First-principles data

compound, symmetry, functional, magnetization M [μB per atom]
USn3, Pm-3m, DFT-PBE, 0.0
Lu2Ni5Zn12, R-3m, DFT-r2SCAN, 0.0
Ti2In2O5, "C2/m, No. 12", DFT-HSE06, 0.0
SnAc2Se3, "P-4m2, No. 115", DFT-HSE06, 0.0
KAlSi2O6, I41, r2SCAN0, 0.0
SrCaS2, R-3m, r2SCAN+rVV10, 0.0
LiKTe, "P6_3/mmc, No. 194", DFT-PBE, 0.0
AuNaTe, "R-3c, No. 167", r2SCAN+rVV10, 0.0
UCdSr2O6, "P2_1/c, No. 14", r2SCAN+U, 0.0
TcMoNa2O6, "I4/m, No. 87", DFT-r2SCAN, 0.0
Mn2CuF6, "P-1, No. 2", r2SCAN+U, 0.4
Ir2UBa, "R-3m, No. 166", DFT-HSE06, 0.5
epsilon-VO(PO4), Cc, r2SCAN+U, 0.0
Cu2Mg, "P6/mmm, No. 191", DFT-r2SCAN, 0.0
YHSe, "P-6m2, No. 187", r2SCAN+rVV10, 0.0
CuHf4Si4, "C2/m, No. 12", DFT-PBE, 0.0
Tl2S, "P31m, No. 157", r2SCAN+rVV10, 0.0
YFe8Ni4, I4/mmm, DFT-r2SCAN, 1.9
V2Ta2BaO11, "R-3m, No. 166", DFT-r2SCAN, 0.0
bastnäsite-type YCO3F, -, PBE0, 0.0
Cu2HgSI2, Cmc21, HSEsol, 0.0
CaK2C4, "P4_2/nnm, No. 134", DFT-r2SCAN, 0.0
Zn14Co3Ca2, "R-3m, No. 166", DFT-r2SCAN, 0.2
AuLi3O, "Pm-3m, No. 221", DFT-r2SCAN, 0.0